Simulation summary

Within DFT-r2SCAN, Si$_{N}$ in β-trisilicon tetranitride (P6$_3$/m) (N site in a shell of 3 Si, mean radius 1.73 Å, charge states 0 and -1 with net moments of 1 μB and 0 μB respectively, the -1 state being metastable) (remark: one charge is never the lowest (negative U); such values missed their lab check) is found to have a relaxation energy (charge 0, from the geometry of charge -1) of 0.70 eV, a Huang Rhys factor (charge 0, from the geometry of charge -1) of 8.8, an effective phonon energy (charge 0, along the 0/-1 configuration coordinate) of 68 meV, a relaxation energy (charge -1, from the geometry of charge 0) of 0.70 eV, a Huang Rhys factor (charge -1, from the geometry of charge 0) of 8.8 and an effective phonon energy (charge -1, along the 0/-1 configuration coordinate) of 69 meV.
The Sn$_{In}$-V$_{O}$ associate in indium gallium zinc oxide (P2/m) (cation-ordered cell, In site with 6 O neighbours (mean In–O 2.19 Å), O site with 1 Ga + 3 In neighbours (mean 2.15 Å), total moment 0 μB at q = +3 and 1 μB at q = +2, metastable configuration at q = +2) was studied in DFT-HSE06 (remark: one charge is never the lowest (negative U); the pair isn't bound at some charges; such values missed their lab check), where its relaxation energy (charge +3, from the geometry of charge +2) equals 1.10 eV.
Within DFT-HSE06, Nb$_{Ge}$ in diamond-cubic germanium (Fd$\bar{3}$m) (spin state with total moment 1 μB for defect charge 0 and 2 μB for defect charge -1) (remark: such values missed their lab check) is found to have a relaxation energy (charge 0, from the geometry of charge -1) of 0.03 eV, a Huang Rhys factor (charge 0, from the geometry of charge -1) of 2.1, an effective phonon energy (charge 0, along the 0/-1 configuration coordinate) of 15 meV, a relaxation energy (charge -1, from the geometry of charge 0) of 0.03 eV, a Huang Rhys factor (charge -1, from the geometry of charge 0) of 2.1 and an effective phonon energy (charge -1, along the 0/-1 configuration coordinate) of 15 meV.
K$_{i}$ in alpha-quartz silicon(IV) oxide (spin-polarized, total moment 1 μB at charge state 0 and 0 μB at charge state -1, not the lowest-energy structure but a metastable one at charge state 0) was studied in DD-r2SCAN (remark: one charge is never the lowest (negative U); such values missed their lab check), where its relaxation energy (charge 0, from the geometry of charge -1) equals 2.76 eV, its Huang Rhys factor (charge 0, from the geometry of charge -1) equals 110, its effective phonon energy (charge 0, along the 0/-1 configuration coordinate) equals 24 meV, its relaxation energy (charge -1, from the geometry of charge 0) equals 2.03 eV, its Huang Rhys factor (charge -1, from the geometry of charge 0) equals 64 and its effective phonon energy (charge -1, along the 0/-1 configuration coordinate) equals 28 meV.
Within DFT-r2SCAN, Li$_{Hf}$ in m-hafnium(IV) oxide (spin-polarized, total moment 0 μB at charge state -1 and 1 μB at charge state -2, not the lowest-energy structure but a metastable one at charge state -2) (remark: one charge is never the lowest (negative U); such values missed their lab check) is found to have a relaxation energy (charge -2, from the geometry of charge -1) of 3.82 eV.
Within DFT-HSE06, the Sb$_{Si}$-Cl$_{i}$ associate in diamond cubic elemental silicon (spin-polarized, total moment 1 μB at charge state +1 and 0 μB at charge state 0, not the lowest-energy structure but a metastable one at charge state +1) (remark: it has rearranged away from the named sites; one charge is never the lowest (negative U); the pair isn't bound at some charges; such values missed their lab check) is found to have a relaxation energy (charge +1, from the geometry of charge 0) of 0.15 eV, a Huang Rhys factor (charge +1, from the geometry of charge 0) of 13, an effective phonon energy (charge +1, along the +1/0 configuration coordinate) of 12 meV, a relaxation energy (charge 0, from the geometry of charge +1) of 0.16 eV, a Huang Rhys factor (charge 0, from the geometry of charge +1) of 13 and an effective phonon energy (charge 0, along the +1/0 configuration coordinate) of 12 meV.
B$_{Ga}$ in wurtzite gallium mononitride (P6$_3$mc) (spin state with total moment 1 μB for defect charge +1 and 0 μB for defect charge 0) was studied in DD-r2SCAN (remark: from an extrapolated curve; such values missed their lab check), where its relaxation energy (charge +1, from the geometry of charge 0) equals 1.61 eV and its Huang Rhys factor (charge +1, from the geometry of charge 0) equals 40.
Ir$_{Al}$ in α-aluminum(III) oxide (spin state with total moment 1 μB for defect charge -1 and 2 μB for defect charge -2) was studied in DFT-r2SCAN (remark: one charge is never the lowest (negative U); the spin is unsure; such values missed their lab check), where its relaxation energy (charge -1, from the geometry of charge -2) equals 1.80 eV, its Huang Rhys factor (charge -1, from the geometry of charge -2) equals 39, its effective phonon energy (charge -1, along the -1/-2 configuration coordinate) equals 40 meV, its effective phonon energy (charge -2, along the -1/-2 configuration coordinate) equals 34 meV and its emission width at 0 K (hole capture at charge -2) equals 0.67 eV.
Within DD-r2SCAN, W$_{Si}$ in 4H-carborundum (quasi-cubic Si site, spin moment 0 μB in charge state +2 and 1 μB in charge state +1) (remark: such values missed their lab check) is found to have a relaxation energy (charge +2, from the geometry of charge +1) of 0.34 eV, a Huang Rhys factor (charge +2, from the geometry of charge +1) of 4.4, an effective phonon energy (charge +2, along the +2/+1 configuration coordinate) of 69 meV, a relaxation energy (charge +1, from the geometry of charge +2) of 0.34 eV, a Huang Rhys factor (charge +1, from the geometry of charge +2) of 4.4 and an effective phonon energy (charge +1, along the +2/+1 configuration coordinate) of 68 meV.
Ga$_{P}$ in zinc-blende indium monophosphide (F$\bar{4}$3m) (spin-polarized, total moment 0 μB at charge state +4 and 1 μB at charge state +3, not the lowest-energy structure but a metastable one at charge state +3) was studied in DFT-HSE06 (remark: it has rearranged away from the named sites; one charge is never the lowest (negative U); such values missed their lab check), where its relaxation energy (charge +4, from the geometry of charge +3) equals 0.32 eV, its Huang Rhys factor (charge +4, from the geometry of charge +3) equals 31, its effective phonon energy (charge +4, along the +4/+3 configuration coordinate) equals 10 meV, its relaxation energy (charge +3, from the geometry of charge +4) equals 0.19 eV, its Huang Rhys factor (charge +3, from the geometry of charge +4) equals 19 and its effective phonon energy (charge +3, along the +4/+3 configuration coordinate) equals 9 meV.
Within DD-r2SCAN, Cr$_{Zr}$ in baddeleyite (zirconium(IV) oxide) (spin state with total moment 3 μB for defect charge -1 and 4 μB for defect charge -2) (remark: such values missed their lab check) is found to have a relaxation energy (charge -1, from the geometry of charge -2) of 2.18 eV and a relaxation energy (charge -2, from the geometry of charge -1) of 1.27 eV.
V$_{Al}$ in wurtzite aluminium nitride (P6$_3$mc) (spin state with total moment 2 μB for defect charge -1 and 1 μB for defect charge -2) was studied in DFT-HSE06 (remark: such values missed their lab check), where its relaxation energy (charge -1, from the geometry of charge -2) equals 0.67 eV, its Huang Rhys factor (charge -1, from the geometry of charge -2) equals 10, its effective phonon energy (charge -1, along the -1/-2 configuration coordinate) equals 54 meV, its relaxation energy (charge -2, from the geometry of charge -1) equals 0.68 eV, its Huang Rhys factor (charge -2, from the geometry of charge -1) equals 10 and its effective phonon energy (charge -2, along the -1/-2 configuration coordinate) equals 58 meV.
Mn$_{La}$ in hexagonal lanthanum sesquioxide (P$\bar{3}$m1) (spin state with total moment 4 μB for defect charge 0 and 5 μB for defect charge -1) was studied in DFT-r2SCAN (remark: from an extrapolated curve; such values missed their lab check), where its relaxation energy (charge -1, from the geometry of charge 0) equals 2.20 eV.
N$_{O}$ in β-gallium sesquioxide (C2/m) (O site in a shell of 3 Ga, mean radius 1.91 Å, charge states +3 and +2 with net moments of 0 μB and 1 μB respectively, the +3 state being metastable) was studied in DD-r2SCAN (remark: one charge is never the lowest (negative U); a lower electronic state was found; such values missed their lab check), where its relaxation energy (charge +3, from the geometry of charge +2) equals 1.53 eV, its Huang Rhys factor (charge +3, from the geometry of charge +2) equals 39, its effective phonon energy (charge +3, along the +3/+2 configuration coordinate) equals 35 meV, its relaxation energy (charge +2, from the geometry of charge +3) equals 1.64 eV, its Huang Rhys factor (charge +2, from the geometry of charge +3) equals 42 and its effective phonon energy (charge +2, along the +3/+2 configuration coordinate) equals 35 meV.